Computed values

Compound, Space group, System, Method, Remark, Result
a single Sb adatom on bare TiN(100), -, -, r2SCAN+rVV10, not checked against measurements; the program warned about an electronic state, "E_ads (vs. isolated atom, negative = bound) -2.676 eV"
dissociative ionization of gaseous Ru(CO)2(PF3) by electron impact to give Ru(CO)2 + PF3⁺ + 2 e⁻, -, -, B2GP-PLYP-D3(BJ)//ωB97X-D3(BJ), not checked against measurements, "E_th (thermochemical, 0 K) 12.95 eV"
hydrolytic cleavage of Si–H by liquid water in the SiH2(GeH3)–H cluster representing SiGe, -, "direct reaction in pure water with 3 more waters included explicitly, no intermediate adduct", LC-ωPBE-D3(BJ)/SMD//B3LYP-D4, this method missed its lab check, "free energy of activation ΔG_act (25 °C, max. rise from reactants or any prior minimum) 128.1 kJ mol⁻¹; per-bond log10 TST rate (rate in s⁻¹) in water alone at T = 25 °C -9.6"
"Hf0.5Zr0.5O2:Ba (Pca2₁, 6.25% cation-site substitution, 3.12% of O sites vacant for charge balance)", -, "film orientation (001), +2% biaxial strain, Hf15Zr15Ba2O62 simulation cell, one quasi-random structure", r2SCAN+rVV10, not checked against measurements, lattice parameter a 5.403 Å; lattice parameter b 5.136 Å; c-axis lattice parameter 5.065 Å
VO(NH2)3(g) dissociating to VO(NH2)2(g) and NH2(g), -, -, B2GP-PLYP-D3(BJ)//ωB97X-D3(BJ), not checked against measurements, bond dissociation energy at 0 K 3.46 eV
the reaction cyclo[C(CH2)CCHCHCH]* → cyclo[C(CH2)CCCHCH]* + H* on Sc/Si-terminated ScSi(010) (axes c < a < b), -, -, harmonic transition-state theory on optB88-vdW//rev-vdW-DF2, the same calculation in rev-vdW-DF2 missed its lab check on barriers, log10 of the forward rate constant in s⁻¹ at 200 °C -1.6; log10 of the forward rate constant in s⁻¹ at 300 °C 1.0; log10 of the forward rate constant in s⁻¹ at 400 °C 2.8; base-10 logarithm of the per-site reverse rate constant in s⁻¹ at 300 °C and unit coverages 1.7
"slab model of the monoclinic HfO2 (001) surface (P21/c, free-standing, 8 cation layers)", -, "lateral cell dimensions optimized, as-cut areas used, no adsorbates", HSE06 on r2SCAN+rVV10 geometries, not checked against measurements; the k-mesh can miss a band edge, "electron affinity from the bulk CBM, averaged over both surfaces 3.01 eV"
amorphous In-Ga oxide (In:Ga = 1:5), -, "In atom (bonded to 5 O; to 6 O without the defect; 3.08 Å from the defect) at interstitial H (charge +1; as a hydroxyl; nearest metals Ga at 2.3 Å, Ga at 2.4 Å, Ga at 2.5 Å, In at 3.1 Å and In at 3.2 Å)", LAK on r2SCAN geometries, "such values missed their lab check, which had only other elements; a learned potential made the glass", ¹¹⁵In quadrupolar coupling constant C_Q -352 MHz
F interstitial in 5:1:3 (In:Ga:Zn) amorphous In-Ga-Zn oxide, -, "charge -1, as a fluoride ion, with F bonded to In at 2.23 Å, Zn at 2.24 Å, In at 2.26 Å", r²SCAN, a learned potential made the glass, highest harmonic frequency from a partial Hessian of the defect atoms only 331 1/cm; AIM charge q(F) of that atom -0.80 e
hydrogenated amorphous silicon carbonitride (SiCN:H) with 21% H (modelled as Si46N32C26H28), -, "reaction Si-H + NH3 → Si-NH2 + H2 of one molecule with one Si-H bond, at one 1.49 Å bond picked for a low transition state, with the attacked Si bonded to 1 H and 3 C, and the leaving H to 1 Si", r2SCAN+rVV10, this method missed its lab check on reaction energies; the glass is a bond-switching model; this glass's gap and easiest reactions may be those of defects, E(reacted glass) + E(gas-phase by-product) − E(pristine glass) − E(gas-phase reactant) -0.59 eV
S substituting for Al at the Σ3 (111)[1-10] symmetric tilt grain boundary in CsCl-type RuAl, -, one solute atom per 0.62 nm², GGA-PBEsol, not checked against measurements, min E_seg vs. substitutional solute in bulk RuAl (E_seg < 0: segregation favored) -0.44 eV
α-cristobalite SiO2(101) with 4.9 single silanols per nm², -, "surface O atom (bonded to 2 Si, and to Zr of the adsorbate; 1.3 Å below the adsorbate-free surface's top heavy atom) beside intact adsorbed ZrBr4, coverage 0.61 per nm²", r2SCAN ΔSCF on r2SCAN+rVV10 geometries, "its lab check passed, but had no case like this", "BE(O 1s) relative to E_vac of the surface prior to adsorption (single-line experimental calibration) 538.83 eV; binding energy offset of the oxygen 1s photoemission peak from the substrate's own peak 0.86 eV; O 1s CLS in the initial-state approximation, relative to the substrate peak 1.18 eV; core-hole screening contribution to the O 1s BE shift relative to the substrate signal -0.32 eV"
underdense amorphous InGaZnO4 of density 4.75 g/cm³, -, "O atom (bonded to 1 In and 2 Ga; 2.83 Å from the defect) at an O vacancy (charge 0; the missing O was bonded to 3 In and 1 Ga; nearest metals In at 2.0 Å, Ga at 2.0 Å, In at 2.2 Å, In at 2.5 Å and Zn at 3.5 Å)", r²SCAN, not checked against measurements; a learned potential made the glass; with the core hole its sign may differ, "initial-state O 1s core-level binding energy shift relative to the O average in the defect-free film -0.04 eV; O 1s binding energy shift in the initial-state approximation, relative to the same atom without the defect 0.21 eV"
formation of SiH3* and HBr* from SiH4* and Br* on the Si-terminated (021) surface of C49-TiSi2 (lattice constants a < c < b), -, -, harmonic transition-state theory on RPBE//rev-vdW-DF2, DFT didn't follow the whole path, "log10 of the forward rate constant in s⁻¹ at 200 °C, per site at unit coverages 4.8; log10 of the forward rate constant in s⁻¹ at 300 °C, per site at unit coverages 6.1; log10 of the forward rate constant in s⁻¹ at 400 °C, per site at unit coverages 7.1; base-10 logarithm of the per-site reverse rate constant in s⁻¹ at 300 °C and unit coverages 9.1"
"gas-phase dissociative electron attachment e⁻ + 1,3-C4F6 → CF2CFCFCF⁻ + F", -, "parent molecule: hexafluoro-1,3-butadiene", CCSD(T)//ωB97X-D3(BJ), not checked against measurements, "E_th (thermochemical, 0 K) 2.76 eV"
"hydrogenated silicon nitride glass (SiN:H, H atomic fraction 20%) represented by Si44N62H26", -, one N2 molecule, PBE0-D3(BJ) on r2SCAN+rVV10 geometries, "not checked against measurements; the glass is a bond-switching model; for the intact gas, which may also react with the glass", "median permeation activation energy E_P (5 cells, maximum along the most favorable pathway through the glass, measured from the free gas) 2.83 eV; median diffusion activation energy E_D (5 cells, maximum along the most favourable pathway through the glass, measured from the most stable site) 2.46 eV"
RhCl(PF3)2 on C2H5-precovered Rh(111) (5.1 C2H5/nm²), -, in-plane cell area 1.57 nm², optB88-vdW//rev-vdW-DF2, "a rough estimate, and no saddle", "energy for the molecule to squeeze through the adlayer, with the gas-phase molecule as zero 0.27 eV"
SiO2 on the (0001) and (000-1) surfaces of 4H-SiC, -, "interstitial C (charge 0; 2.2 Å into the amorphous SiO2 from the interface at the C face (000-1) of 4H-SiC; nearest its centre are C at 0.0 Å, O at 1.2 Å and Si at 1.9 Å) in a stack", PBEsol on HSE06 geometries, atoms' shifts narrowly missed their lab check; one small model of the interface; atoms move off their sites, initial-state O 1s core-level shift (CLS) in binding energy due to the defect for a single atom at 3.0 Å from its centre (higher in value of 2 inequivalent sites there) 0.10 eV; defect-induced initial-state Si 2p CLS of a single atom at 3.1 Å from the centre of the defect 0.08 eV; defect-induced initial-state O 1s CLS of a single atom at 3.2 Å from the centre of the defect -0.07 eV; defect-induced initial-state C 1s CLS of a single atom at 3.2 Å from the centre of the defect 0.10 eV; defect-induced initial-state C 1s CLS of a single atom at 3.3 Å from the centre of the defect 0.13 eV; defect-induced initial-state O 1s CLS of a single atom at 3.4 Å from the centre of the defect 0.10 eV
"near-interfacial V_O in an amorphous Al2O3/InGaZn4O7 bilayer, both layers amorphous", -, "6.4 Å from interface 1 in a-InGaZn4O7, coordinated by 1 Ga, 1 In and 2 Zn", HSE, one site in one model; not converged with the cell's size; a lower structure may be missing; this method missed its lab check, effective U for charge state +1 -0.62 eV
acid–base equilibrium [Co(NH3)5(H2O)]³⁺ ⇌ H⁺ + [Co(NH3)5(OH)]²⁺ in aqueous medium, -, -, LC-ωPBE-D3(BJ)/SMD//B3LYP-D4 with no outer waters and a literature proton hydration energy, the same calculation in ωB97M-V/SMD missed its lab check; the method's mean absolute error on like measurements is 4.1 log units, pKa value at 25 °C 4.5
(111) surface of germanium with every outermost atom terminated by a single hydrogen atom, -, "etch step (*Ge)3GeH + CF2(g) → (*Ge)2GeH-CF2-*Ge (CF2 inserting into the Ge-Ge back bond), simulation cell of 1.25 nm²", HSE06-D3(BJ)//r2SCAN+rVV10 with a ωB97M-V cluster correction, not checked against measurements, E_ads of the reactant (negative if bound) -0.12 eV; E_rxn (product minus isolated reactants) -0.77 eV
Ir(CH3C(CH2)CH3)(CO)3/IrAl(110) (Al/Ir-terminated), -, -, optB88-vdW//rev-vdW-DF2, the same calculation in rev-vdW-DF2 missed its lab check, "formation energy relative to Ir(s), CH4(g), H2O(g) and H2(g) 6.06 eV"
4H-SiC, "P6_3mc, #186", "vacancy-O pair (V_Si–O_C), 4H polytype, charge +1, spin 3/2, on the hexagonal site of C and the quasi-cubic site of Si, about Cs symmetry, nucleus: Si with 4 C at 1.83 to 1.89 Å, 1.83 Å from the atom with the most spin, mean of 2 alike", HSE, a state with opposed spins is lower; not HSE06's ground state; the isotropic part lacks core polarization, ²⁹Si Fermi contact term 11.3 MHz; anisotropic part b of the silicon-29 hyperfine interaction (where A∥ = a + 2b) 0.20 MHz
amorphous Al2O3 with 7.2 OH per nm², -, "reaction O-H* + MoO2Cl2 → O-MoO2Cl* + HCl at a full inhibitor layer of 1,2,4-triazole (bound by triazole + OH* → C2H2N3* + H2O; 2.7 per nm²), 1.11 nm² cell, gas at 10 Pa", transition-state theory on r2SCAN+rVV10, "not checked against measurements; from a constrained structure, not a true saddle; one patch of a glass that a learned potential made; the slab has a lower form; with estimated vibrations", "Arrhenius activation energy referenced to the adsorbed state at 400 °C 0.98 eV; log10 of the attempt frequency for reaction from the adsorbed state in s⁻¹ at 400 °C 13.2; log k (base 10, k in s⁻¹) for the surface reaction from the adsorbed state at 400 °C 5.9; log10(k_−1/s⁻¹) for the reverse step at 400 °C 11.0; base-10 logarithm of the reactive sticking coefficient, 400 °C -2.3"